First-principles data

| formula | system | method | intramolecular C–O bond length of the adsorbed species [Å] |
|---|---|---|---|
| CO adsorbed on the Si-terminated NiSi2(111) surface precovered with 10.4 Si atoms/nm² | supercell area of 1.15 nm² | rev-vdW-DF2 | 1.14 |